Simulation summary

According to HSE12, ordered In$_{0.875}$Al$_{0.125}$N in Amm2 has a calculated band gap of 1.28 eV.